At the harmonic transition-state theory on RPBE//rev-vdW-DF2 level, the reaction Ru(cymene)(chd)* → Ru(cymene)* + chd* on Ru(10-15) precovered with 11.8 H per nm² (1.69 nm² cell, chd: 1,3-cyclohexadiene, cymene: p-cymene) (remark: an adsorbate's ring lies on the surface, and has nearly left its metal; an adsorbed state may be short-lived; it may split as it lands; the barrier may be far too high, as the path may not begin at the reactant's lowest pose; may be too fast, as any rise to the separated fragments isn't counted; the reactant is unbound in this method, so this means little) shows a log10 k_fwd (s⁻¹) at 200 °C of 11.5, a log10 k_fwd (s⁻¹) at 300 °C of 11.8 and a log10 k_fwd (s⁻¹) at 400 °C of 12.1.
According to PBEsol on r2SCAN geometries, a single W impurity atom in glassy SiOₓ with x = 1.5 (charge +3, Fermi level at mid-gap, mean over cells' lowest sites) (remark: not checked against measurements; the glass is a bond-switching model; the glass settled further in some cells; charge or spin leaves the guest in some cells) has a solution energy referenced to bulk W of 9.25 eV and an E_sol (ref. free W atom) of 0.11 eV.
At the HSE06 on r2SCAN geometries level, an O atom (bonded to 3 Ga; 3.17 Å from the defect) at an O vacancy (charge +2; the missing O was bonded to 2 Ga and 1 Zn; nearest metals Ga at 2.0 Å, Ga at 2.4 Å, Zn at 2.9 Å, Ga at 3.0 Å and Zn at 3.7 Å) in non-crystalline Ga-Zn oxide of metal composition Ga:Zn = 2:1 (remark: such values missed their lab check; a learned potential made the glass; includes a lasting rearrangement of the glass) shows a ¹⁷O quadrupolar coupling constant C_Q of 5.17 MHz.
According to HSE06 ΔSCF on r2SCAN+rVV10 geometries, an N atom (in a molecule with no bond to the surface; bonded to 2 C and Ti; accepting an H bond from N; one of 4 alike) of intact adsorbed Ti(NMe2)4 on β-Si3N4(0001) with 6.0 NH2 and 6.0 NH per nm² (coverage 0.67 per nm²) (remark: its lab check passed, but had no case like this) has a N 1s BE (vs. E_vac of the adsorbate-free surface, one-point calibration to experiment) of 402.25 eV and a N 1s binding energy shift relative to the substrate peak of 1.81 eV.
At the r2SCAN + T-matrix and Boltzmann transport level, an Al(C) center in 4H-SiC (4H polytype, hexagonal (h) C site, charge +4, 1 unpaired electron, Al relaxed off the site, like an interstitial beside a vacancy, no free-carrier scattering, averaged over directions) (remark: this method missed its lab check on dopants that give free carriers; the defect's scattering is probably a little low; leaves out scattering by the defect's spin or reorientation; rough, as its electronic state depends on the k-points) shows a defect density threshold for 10% suppression of κ_ph at T = 300 K of 1.5e+18 per cm³ and a defect density threshold for 50% suppression of κ_ph at T = 300 K of 2.6e+19 per cm³.
According to DFT-r2SCAN, a C(O)-Ti(In) pair in cubic In2O3 (charge +1, on the In site with 6 O at 2.13 to 2.23 Å, atom: O with 1 C at 1.53 Å, 1 Ti at 2.03 Å and 2 In at 2.40 to 2.42 Å, 1.5 Å from the defect) has a QTAIM atomic charge of O in the ground state of -1.15 e and a Bader charge difference Δq of O (defective minus pristine crystal) of 0.14 e.
At the DFT-r2SCAN level, Ta at the Σ27 (115)[1-10] symmetric tilt grain boundary in fcc Cu (one solute atom per 1.00 nm²) (remark: only its sign was checked against measurements) shows a ΔW_sep per solute atom (Rice-Wang), solute at the most stable site of either fracture surface, negative for embrittlement of 0.33 eV and a change in ideal work of separation per area, solute in its most stable free-surface site on either side of 0.05 J m-2.
According to DFT-r2SCAN, an O atom (bonded to 2 In and 1 Ga; 3.91 Å from the defect) at interstitial H (charge +1; as a hydroxyl; nearest metals Ga at 2.4 Å, Ga at 2.4 Å, Ga at 2.4 Å, In at 2.8 Å and In at 2.9 Å) in non-crystalline In-Ga oxide of metal composition In:Ga = 2:1 (remark: such values missed their lab check; a learned potential made the glass) has a ¹⁷O quadrupolar coupling constant C_Q of 5.30 MHz and an asymmetry parameter η of the electric field gradient tensor of 0.68.
According to rev-vdW-DF2, the band of the O-H stretch of OH bonded to Al and Zn (one mode per cell) at the reacting site after the step O-AlCl2* + H2O → O-AlCl(OH)* + HCl (earlier: AlCl3 monomer binds at O-H and loses Cl as HCl) on a-InGaZnO4 terminated by OH at an areal density of 6.9 nm⁻² (1.2 nm² cell) (remark: one small patch, and a learned potential made the glass; the product may have lower forms) has an average interatomic distance in the bonds that stretch of 0.972 Å.
According to DFT-r2SCAN, Br:CdSe in the wurtzite (P6₃mc) structure at [Br] = 4.9×10²⁰ cm⁻³, i.e. 2.78% of the Se sites (periodic array of neutral dopants, at the undoped r2SCAN+rVV10 lattice, no spin-orbit coupling) (remark: not checked against measurements) has a dopant scattering strength for electrons 0.98 eV from the band edge at scattering vector 0.45 Å⁻¹, as rms matrix element times cell volume of 33 eV Å³.
At the DFT-r2SCAN level, an O atom (bonded to 1 Ga and 2 Zn; 3.04 Å from the defect) at an O vacancy holding one H (charge -1; as H on metal; the missing O was bonded to 1 In and 2 Zn; nearest metals Zn at 1.6 Å, Zn at 1.8 Å, In at 1.8 Å, Zn at 2.8 Å and In at 2.9 Å) in amorphous indium gallium zinc oxide with an atomic ratio of In:Ga:Zn = 1:1:4 (remark: not checked against measurements; a learned potential made the glass; metals trap two of the electrons, and in HSE06 such forms are almost never as stable as charge +1; without the cell's charged background, about 0.2 eV higher per unit of positive charge; with the core hole its sign may differ) shows an O 1s XPS binding energy shift (initial-state approximation) referenced to the mean of all O sites in the defect-free film of -0.42 eV and an O 1s binding energy shift without final-state effects, relative to the same atom in the absence of the defect of 0.06 eV.
At the TASK level, gallium vacancy near the heterointerface of pseudomorphic Al0.25Ga0.75N grown on GaN(0001) (6.1 Å into the Al0.25Ga0.75N from interface 2, the N face, (000-1), of GaN against Al0.25Ga0.75N, at a site bonded to 4 N) (remark: one site in one model; the same calculation in HSE06 missed its lab check) shows an effective correlation energy U (negative for negative-U behavior), charge state -1 of 0.38 eV and an effective correlation energy U (negative for negative-U behavior), charge state -2 of 0.42 eV.
At the DFT-r2SCAN level, a B(Al)-Y(Al) pair in AlN (charge -1, Cs symmetry, local vibrational mode: the highest of 3, mainly a stretch of N-B) shows a harmonic frequency ω of 959 cm^-1, a harmonic local-mode frequency with boron-10 substituted for the defect's boron-11 atom of 987 cm^-1 and a ν̃_harm (¹⁴N → ¹⁵N at an N 1.52 Å from the defect B) of 952 cm^-1.
According to PBEsol on r2SCAN geometries, an Ni atom dissolved interstitially in amorphous GeO2 (mean over cells' lowest sites) (remark: not checked against measurements; a learned potential made the glass) has an E(2+/+) - E_VBM of 1.49 eV and an E(+/0) - E_VBM of 2.45 eV.
At the r2SCAN-D4/SMD//B3LYP-D4 with no outer waters level, the aqueous conversion of [ReO3(C2HO4)(H2O)2] (distorted octahedral, singlet, ligand bound by 1 carboxyl O, protonated at carboxyl O) to [ReO3(C2HO4)(H2O)] (octahedral, singlet, ligand bound by 2 carboxyl O, protonated at carboxyl O) (balanced by liquid water; ligand, in any protonation state: oxalate) (remark: not checked against measurements) shows a standard Gibbs energy difference (products − reactants) at 25 °C of -11.9 kJ/mol.
According to r2SCAN+rVV10, barium and niobium co-doped tetragonal-phase Hf0.5Zr0.5O2 (P42/nmc), at 6.25% and 12.5% of cation sites, respectively (stress-free, one quasi-random Hf13Zr13Nb4Ba2O64 cell) (remark: this method missed its lab check; the tetragonal cell is distorted, and is tetragonal only on average) has a relative energy with respect to the ferroelectric Pca2_1 phase of 4.7 meV per formula unit.
At the DFT-r2SCAN level, a Ga atom (neighbours O at 1.82, 1.90 and 1.93 Å; H at 1.54 Å; nearest metal Zn at 3.05 Å; 1.54 Å from the defect) at an O vacancy with one H 2.8 Å away (charge -1; as H on metal; the missing O was bonded to 3 Ga; the metals nearest to the vacant site are Ga at 1.5 Å, Ga at 1.6 Å, Ga at 2.3 Å, Ga at 2.9 Å and Ga at 3.1 Å) in amorphous Ga-Zn oxide (Ga:Zn = 5:1) (remark: such values missed their lab check; a learned potential made the glass; metals trap two of the electrons) shows a ⁷¹Ga quadrupole coupling constant (C_Q) of -24.0 MHz and an asymmetry parameter η of the electric field gradient tensor of 0.68.
At the HSE06 band edges on the r2SCAN+rVV10 line-up level, a shorted capacitor of wurtzite Al0.67Sc0.33N (0001) between Ti-ended TiN(111) electrodes (8 cation planes thick, ordered alloy with zigzag chains of the rarer cation, rock-salt TiN strained to fit the film, single domain, with In in place of all the outermost cations at its top interface, polarized toward the top interface) (remark: this method missed its lab check; the electrode is strained by up to 5.6%; an interface reacted) shows an E_C − E_F at the interface that the polarisation points away from of 0.83 eV, an n-type Schottky barrier with polarisation pointing towards the interface of 1.50 eV, a hole barrier Φ_h at the interface with negative bound polarization charge of 3.31 eV and a p-type Schottky barrier with polarisation pointing towards the interface of 2.63 eV.
At the PBEsol on HSE06 geometries level, a Ru(Ge) center in rutile GeO2 (charge 0, spin 1, about D2h symmetry, nucleus: Ge with 6 O at 1.86 to 1.91 Å, 3.46 Å from the atom with the most spin, mean of 4 alike) shows a ⁷³Ge NQCC (eQV_zz/h) of 16.3 MHz and a spin-up minus spin-down electron count in the atom's Voronoi cell of 0.003 electrons.
At the HSE06-D3(BJ)//r2SCAN+rVV10 level, the reaction La* + 3 Cl* + Hdmae(g) → La vacancy + LaCl2(dmae)(g) + HCl(g) (dmae = 2-dimethylaminoethoxide) at a top La atom (originally bonded to 8 Cl) on LaCl3 (10-10) (1.96 nm² cell) (remark: r2SCAN+rVV10 missed its lab check on which materials etch) shows an overall reaction energy per atom removed of 4.80 eV.
According to harmonic transition-state theory on optB88-vdW//rev-vdW-DF2, the reaction Si3H8* → SiH3SiHSiH3* + H* on Si-terminated C54-TiSi2(111) precovered with 3.9 (Cp) per nm² (1.82 nm² cell) (remark: the same calculation in rev-vdW-DF2 missed its lab check on clean surfaces' barriers; the layer has a lower arrangement that the search missed; the surface itself rearranges; the layer rearranges into a higher form than its reference, and a lower one may exist; the barrier may be too low, as DFT didn't follow the whole path) has a log10 of the reactive sticking probability at 300 °C, assuming no blocking by the layer of -18.2.
According to r2SCAN+rVV10//rev-vdW-DF2, the reaction Ni(CH2CHCH2)(Cp)* → Ni(Cp)* + CH2CHCH2* on Ni-terminated δ-Ni2Si(100) (axes b < a < c) precovered with 1.9 CH2CHCH2 per nm² (1.05 nm² cell) (remark: the same calculation in rev-vdW-DF2 missed its lab check on clean surfaces' barriers; the layer rearranges into a higher form than its reference, and a lower one may exist; no saddle was found on the path; it binds differently on the clean surface; the clean surface's value is doubtful) has a change in peak energy of the proposed reaction pathway from the clean surface, both referenced to the gas phase of 1.76 eV.
At the r2SCAN on HSE06 geometries level, an Y(Zr)-H(i) pair in HfZrO4 in Pc (polar orthorhombic phase, Hf and Zr in alternate (001) planes, charge +1, spin 1/2, about C1 symmetry, nucleus: Zr with 7 O at 2.07 to 2.20 Å and 1 H at 2.43 Å, 3.2 Å from the atom with the most spin) (remark: a lower, rearranged state exists; the isotropic part is numerically unsure by about 3 MHz; the isotropic part lacks core polarization; in a test radical the isotropic part was over 25% off the all-electron value) shows a ⁹¹Zr Fermi contact term A_iso of 2.48 MHz.
According to ωB97M-V/C-PCM//B3LYP-D4, the aqueous cleavage of the Si-B bond of SiH2(OH)-BH3⁻ (a cluster model of boron-doped silicon) by water (helped by H3PO4) (3 further explicit waters, etchant at 1 mol/L, direct path with no adduct) (remark: this method missed its lab check) has a ΔG(separated reactants → reactant complex) at 25 °C of 7.4 kJ/mol, a Gibbs free energy of the first transition state (H transfer) relative to the separated reactants at 25 °C of 72.8 kJ/mol, a Gibbs energy of the uncleaved intermediate referenced to infinitely separated reactants at 25 °C of 16.6 kJ/mol, a Gibbs energy of TS II relative to the separated reactants, Si–O bond formation and Si–B bond cleavage, 25 °C of 19.0 kJ/mol and a ΔG of the product complex vs. separated reactants (25 °C) of -72.9 kJ/mol.